Simulation summary

formula  system  method  remark  non-dissociative adsorption energy (negative if bound) [eV]
amorphous Al2O3 with 7.2 OH/nm²  Mo(CO)6 adsorbed on a full inhibitor layer of butylphosphonic acid (bound by BuPO3H2 + OH* → PC4H10O3* + H2O; 5.4 per nm²), less one molecule per cell,, 1.11 nm² cell  rev-vdW-DF2//r2SCAN+rVV10  not checked against measurements; one patch of a glass that a learned potential made; the reference layer relaxed to a lower form; the slab has a lower form  -0.49
amorphous SiO2 with 4.1 OH/nm²  HfCl4 adsorbed on a full inhibitor layer of butanoic acid (bound by nPrCOOH + OH* → C4H7O2* + H2O; 3.4 per nm²), less one molecule per cell,, 1.45 nm² cell  rev-vdW-DF2//r2SCAN+rVV10  not checked against measurements; one patch of a glass that a learned potential made; the slab has a lower form  -1.53
clean Cu(111)  tricarbonyl(trimethylenemethane)ruthenium adsorbed on a full inhibitor layer of iodoethane (bound by EtI → C2H5* + I*; 2.7 per nm²), less one molecule per cell,, 1.48 nm² cell  optB88-vdW//r2SCAN+rVV10  not checked against measurements  -0.84
amorphous HfO2 with 6.7 OH/nm²  tetrakis(dimethylamido)hafnium adsorbed on a full inhibitor layer of butanethiol (bound by BuSH + OH* → C4H9S* + H2O; 3.3 per nm²), less one molecule per cell,, 1.19 nm² cell  rev-vdW-DF2//r2SCAN+rVV10  not checked against measurements; one patch of a glass that a learned potential made  -0.66
clean Ru(0001)  (benzene)(1,3-cyclohexadiene)ruthenium adsorbed, 1.01 nm² cell  rev-vdW-DF2//r2SCAN+rVV10  this method missed its lab check on desorption; crowded by its periodic images; the adsorbed molecule has a nearly broken bond  -3.43
clean W(110)  HfCl4 adsorbed on a full inhibitor layer of p-toluidine (bound by toluidine → C7H8N* + ½ H2; 2.0 per nm²), less one molecule per cell,, 1.48 nm² cell  optB88-vdW//r2SCAN+rVV10  not checked against measurements  -3.23
clean Mo(110)  benzoic acid adsorbed, 1.12 nm² cell  rev-vdW-DF2//r2SCAN+rVV10  this method missed its lab check on desorption  -3.78
NH2/NH-terminated amorphous Si3N4 (4.3 NH2/nm², 4.3 NH/nm²)  RuO4 adsorbed on a full inhibitor layer of butyltrihydroxysilane (bound by Si(nBu)(OH)3 + NH2* → SiC4H11O3* + NH3; 3.4 per nm²), less one molecule per cell,, 1.16 nm² cell  optB88-vdW//r2SCAN+rVV10  not checked against measurements; one patch of a glass that a learned potential made; the reference layer relaxed to a lower form; the slab has a lower form  -0.95
bare TiN(100)  tetrakis(dimethylamido)molybdenum adsorbed on a full inhibitor layer of aniline (bound by aniline → C6H6N* + ½ H2; 4.5 per nm²), 1.78 nm² cell  r2SCAN+rVV10  not checked against measurements; its electronic state is in doubt  -0.66